Simulation summary

When LiV3Cl8 (R-3m) is calculated with r²SCAN+U+rVV10, the average QTAIM charge of Li is 0.91 e, the average QTAIM charge of V is 1.56 e and the average QTAIM charge of Cl is -0.70 e.
When KTlRuCl6 (C2) is calculated with r²SCAN+rVV10, the average QTAIM charge of K is 0.88 e, the average QTAIM charge of Tl is 0.78 e, the average QTAIM charge of Ru is 1.42 e and the average QTAIM charge of Cl is -0.51 e.
We ran r²SCAN+rVV10 on C10H10N2NiS8 (P2_1/c) and found that its average QTAIM charge of N is -1.28 e, its average QTAIM charge of H is 0.05 e, its average QTAIM charge of Ni is 0.58 e, its average QTAIM charge of C is 0.01 e and its average QTAIM charge of S is 0.18 e.
We ran r²SCAN+rVV10 on Cs2VTe2Se (C2/m) and found that its average QTAIM charge of Cs is 0.79 e, its average QTAIM charge of V is 1.25 e, its average QTAIM charge of Te is -0.93 e and its average QTAIM charge of Se is -0.96 e.
When Ta4FeGe (P4/mcc) is calculated with r²SCAN, the average QTAIM charge of Ta is 0.64 e, the average QTAIM charge of Fe is -1.30 e and the average QTAIM charge of Ge is -1.25 e.
When TaP (I4_1md) is calculated with r²SCAN, the average QTAIM charge of Ta is 1.33 e and the average QTAIM charge of P is -1.33 e.
We ran r²SCAN+rVV10 on FeO(O2)(SO4) (P-1) and found that its average QTAIM charge of Fe is 1.93 e, its average QTAIM charge of S is 4.04 e and its average QTAIM charge of O is -0.85 e.
We ran r²SCAN+rVV10 on C16H8F4I2N2S (C2/c) and found that its average QTAIM charge of C is 0.24 e, its average QTAIM charge of H is 0.09 e, its average QTAIM charge of N is -1.31 e, its average QTAIM charge of S is 0.20 e, its average QTAIM charge of I is 0.30 e and its average QTAIM charge of F is -0.69 e.
When C14H18Ag2Br4N2 (P2_1/c) is calculated with r²SCAN+rVV10, the average QTAIM charge of Ag is 0.45 e, the average QTAIM charge of C is 0.18 e, the average QTAIM charge of N is -1.34 e, the average QTAIM charge of H is 0.10 e and the average QTAIM charge of Br is -0.62 e.
We ran r²SCAN on CuZn3Ga (Cmcm) and found that its average QTAIM charge of Cu is -0.22 e, its average QTAIM charge of Zn is 0.06 e and its average QTAIM charge of Ga is 0.03 e.
We ran r²SCAN on ScRh6GeP3 (P-6) and found that its average QTAIM charge of Sc is 1.71 e, its average QTAIM charge of Rh is -0.28 e, its average QTAIM charge of Ge is 0.37 e and its average QTAIM charge of P is -0.14 e.
When Sc4RuPd2Sn (R-3m) is calculated with r²SCAN, the average QTAIM charge of Sc is 1.53 e, the average QTAIM charge of Ru is -1.90 e, the average QTAIM charge of Pd is -1.47 e and the average QTAIM charge of Sn is -1.26 e.
When CaIn5 (Cmmm) is calculated with r²SCAN, the average QTAIM charge of Ca is 1.32 e and the average QTAIM charge of In is -0.26 e.
When K3Fe2H9 (P63/mmc) is calculated with r²SCAN, the average QTAIM charge of K is 0.82 e, the average QTAIM charge of Fe is 0.70 e and the average QTAIM charge of H is -0.43 e.
We ran r²SCAN on HfZr2NiIr2Al3 (Amm2) and found that its average QTAIM charge of Hf is 1.69 e, its average QTAIM charge of Zr is 1.65 e, its average QTAIM charge of Ni is -3.05 e, its average QTAIM charge of Ir is -3.01 e and its average QTAIM charge of Al is 1.37 e.
We ran r²SCAN on CaRh2B2 (I4/mmm) and found that its average QTAIM charge of Ca is 1.45 e, its average QTAIM charge of Rh is -0.53 e and its average QTAIM charge of B is -0.20 e.
When LaPt2In5 (Immm) is calculated with r²SCAN, the average QTAIM charge of La is 1.65 e, the average QTAIM charge of Pt is -1.49 e and the average QTAIM charge of In is 0.26 e.
We ran r²SCAN on Mg3Au2In3 (P-62m) and found that its average QTAIM charge of Mg is 1.59 e, its average QTAIM charge of Au is -1.83 e and its average QTAIM charge of In is -0.37 e.
We ran r²SCAN on Ta4BP (P4/mcc) and found that its average QTAIM charge of Ta is 0.75 e, its average QTAIM charge of B is -1.53 e and its average QTAIM charge of P is -1.47 e.
When RbSn2VF8 (P-1) is calculated with r²SCAN+U+rVV10, the average QTAIM charge of Rb is 0.91 e, the average QTAIM charge of Sn is 1.61 e, the average QTAIM charge of V is 2.11 e and the average QTAIM charge of F is -0.78 e.
When Sc4AlGeN2 (P-6m2) is calculated with r²SCAN, the average QTAIM charge of Sc is 1.61 e, the average QTAIM charge of Al is -1.20 e, the average QTAIM charge of Ge is -1.25 e and the average QTAIM charge of N is -1.99 e.
When SrNiSn (C2/m) is calculated with r²SCAN, the average QTAIM charge of Sr is 1.35 e, the average QTAIM charge of Ni is -0.66 e and the average QTAIM charge of Sn is -0.69 e.
When Ba3Ga3Si2 (Cmcm) is calculated with r²SCAN, the average QTAIM charge of Ba is 1.16 e, the average QTAIM charge of Ga is -0.50 e and the average QTAIM charge of Si is -1.00 e.
When AgZn3 (P-6m2) is calculated with r²SCAN, the average QTAIM charge of Ag is -0.19 e and the average QTAIM charge of Zn is 0.06 e.
We ran r²SCAN on Ta6W5Cr (Immm) and found that its average QTAIM charge of Ta is 0.65 e, its average QTAIM charge of W is -0.80 e and its average QTAIM charge of Cr is 0.07 e.
We ran r²SCAN on La4Pd3Au (Pmm2) and found that its average QTAIM charge of La is 1.41 e, its average QTAIM charge of Pd is -1.38 e and its average QTAIM charge of Au is -1.49 e.
We ran r²SCAN on Hf6C (P-31m) and found that its average QTAIM charge of Hf is 0.39 e and its average QTAIM charge of C is -2.35 e.
We ran r²SCAN on Co3Ni2Rh (Fddd) and found that its average QTAIM charge of Co is 0.21 e, its average QTAIM charge of Ni is -0.07 e and its average QTAIM charge of Rh is -0.49 e.
When Na3LiPu2O6 (C2/m) is calculated with r²SCAN+U, the average QTAIM charge of Na is 0.87 e, the average QTAIM charge of Li is 0.92 e, the average QTAIM charge of Pu is 2.33 e and the average QTAIM charge of O is -1.36 e.
We ran r²SCAN on RuRhZnGe (F-43m) and found that its average QTAIM charge of Ru is -0.39 e, its average QTAIM charge of Rh is -0.53 e, its average QTAIM charge of Zn is 0.52 e and its average QTAIM charge of Ge is 0.40 e.
When Sr3MgBr8 (C222) is calculated with r²SCAN+rVV10, the average QTAIM charge of Sr is 1.59 e, the average QTAIM charge of Mg is 1.72 e and the average QTAIM charge of Br is -0.81 e.
When Ca3Ga2 (P4/mbm) is calculated with r²SCAN, the average QTAIM charge of Ca is 1.21 e and the average QTAIM charge of Ga is -1.81 e.